DFT results

rev-vdW-DF2 run on CCHCHCHCO on the (100) surface of iridium (remark: this method missed its lab check) finished: formation energy (against CH4(g), H2O(g) and H2(g)) = 4.67 eV
r2SCAN+rVV10//rev-vdW-DF2 run on SiH₂I adsorbed on Si-terminated NiSi₂(111) precovered with 15.6 Ni per nm², cell cross-section 1.15 nm^2 (remark: the same calculation in rev-vdW-DF2 missed its lab check on clean surfaces) finished: formation energy (against SiH4(g), HI(g) and H2(g)) = -3.41 eV, change in adsorption energy from the clean surface (positive if weaker) = -1.72 eV
RPBE//rev-vdW-DF2 run on SiH₃SiHSiH₃ adsorbed on the Si-terminated (111) face of CoSi₂ after preadsorption of 3.6 CO species per nm², cell cross-section 1.12 nm^2 (remark: the same calculation in rev-vdW-DF2 missed its lab check on clean surfaces; an adsorbed state may be short-lived) finished: formation energy (against SiH4(g) and H2(g)) = 0.40 eV
r2SCAN+rVV10//rev-vdW-DF2 run on CH₃O on the (0001) surface of ruthenium precovered with 5.9 C₂H₅ species per nm², cell cross-section 1.02 nm^2 (remark: the same calculation in rev-vdW-DF2 missed its lab check on clean surfaces) finished: formation energy (against CH4(g), H2O(g) and H2(g)) = 1.15 eV, change in adsorption energy from the clean surface (positive if weaker) = 0.83 eV
RPBE//rev-vdW-DF2 run on CH₃N(CH₃)CH₂CHNCH/NiAl(100) (Al-terminated) (remark: the same calculation in rev-vdW-DF2 missed its lab check) finished: formation energy (against CH4(g), NH3(g) and H2(g)) = 6.02 eV
r2SCAN+rVV10//rev-vdW-DF2 run on AlHBr adsorbate on D0₂₃-type ZrAl₃(110), Al termination (remark: the same calculation in rev-vdW-DF2 missed its lab check) finished: formation energy (against Al(s) and HBr(g)) = -2.00 eV
r²SCAN run on interstitial carbon near the interfaces of SiO₂ with the two polar faces of 4H-SiC (model 3), 4.9 Å into the amorphous SiO2 from interface 1, the Si face, (0001), of 4H-SiC against SiO2, bonded to 1 O + 1 Si at charge +2, bonded to 1 O + 2 Si at charge -1, Fermi level at the VBM of 4H-SiC, against graphite (remark: one site in one model; includes a wider rearrangement of the stack; the defect moves or rebonds away from this site; not converged with the cell's size; its depth differs with its charge; not checked against measurements) finished: formation energy (charge +2) = 4.82 eV
RPBE//rev-vdW-DF2 run on Ni(CO) adsorbed on Al-terminated Ni2Al3(10-11) (remark: the same calculation in rev-vdW-DF2 missed its lab check) finished: formation energy (against Ni(s), CH4(g), H2O(g) and H2(g)) = 0.93 eV
r2SCAN+rVV10//rev-vdW-DF2 run on CH₂C(C)O on η2-CuAl(001) with mixed Al/Cu termination (cell axes ordered b < c < a) (remark: the same calculation in rev-vdW-DF2 missed its lab check) finished: formation energy (against CH4(g), H2O(g) and H2(g)) = 3.36 eV
HSE06 (relaxed in HSE06) run on H interstitial in an amorphous In-Si mixed oxide (In:Si = 5:1 by moles of metal), mean over sites, EF = Ec, versus ½H₂ (remark: a learned potential made the glass; not checked against measurements; some of its traps are shallow in r2SCAN, and may ionise in a larger cell) finished: formation energy (charge -1) = 0.40 eV
HSE06 run on O interstitial in an amorphous In-Ga mixed oxide (In:Ga = 1:1 by moles of metal), at a site where it rests at charge 0 as a peroxide ion, with O bonded to In at 2.17 Å, In at 2.19 Å, and O bonded to Ga at 1.96 Å, Ga at 2.20 Å, In at 2.29 Å, Fermi level at the conduction band minimum, against ½O2 (remark: a learned potential made the glass; not checked against measurements, and a related check on crystals missed; one site in one model; includes a lasting rearrangement of the glass) finished: formation energy (charge -2) = -0.91 eV
HSE06 run on V_Ga near the interface of Al₂O₃ with the (110) face of In₀.₅Ga₀.₅As, 1.0 Å into the In0.5Ga0.5As from interface 1, the upper (110) face of In0.5Ga0.5As against Al2O3, at a site bonded to 3 As + 1 O, Fermi level at the VBM of In0.5Ga0.5As, against α-Ga (remark: one site in one model; includes a wider rearrangement of the stack; the carrier is trapped on other atoms nearby; a hybrid's energy for a metal is a doubtful reference; not checked against measurements) finished: formation energy (charge -2) = 3.33 eV